First-principles data

At the PBEsol level, halite (common salt) (+1.6% uniaxial strain along [110], other dimensions held) shows a mean distance to the nearest neighbour of 2.797 Å, a shortest distance from Cl to its first shell of neighbours of 2.797 Å and a longest distance from Cl to its first shell of neighbours of 2.820 Å.
At the PBEsol level, bcc elemental tantalum (+3% biaxial strain in the (001) plane, other dimensions held) shows a mean distance to the nearest neighbour of 2.900 Å, a shortest distance from Ta to its first shell of neighbours of 2.900 Å and a longest distance from Ta to its first shell of neighbours of 2.900 Å.
At the PBEsol level, SrGaSiH (P3m1) (remark: doubtful) shows a mean distance to the nearest neighbour of 2.098 Å, a shortest distance from H to its first shell of neighbours of 1.757 Å and a longest distance from H to its first shell of neighbours of 1.757 Å.
At the PBEsol level, B2 MgY (Pm-3m) (+2.4% uniaxial strain along [110], other dimensions held) shows a mean distance to the nearest neighbour of 3.255 Å, a shortest distance from Mg to its first shell of neighbours of 3.255 Å and a longest distance from Mg to its first shell of neighbours of 3.307 Å.